First-principles data

* Al in Fm-3m, No. 225, Co randomly substituted for Al, 2.9 for every 100 sites of the host lattice, starting from ferromagnetic order: DFT-PBEsol density of states at the Fermi level 0.40 states/(eV atom)
* Ta2Si in I4/mcm, free-standing 0.73 nm thick (110) film, 7 atomic layers, both faces Ta-terminated and cut 0.75 Å above the next Si layer: PBEsol on rescaled r2SCAN geometries density of states at the Fermi level 0.555 states/(eV atom)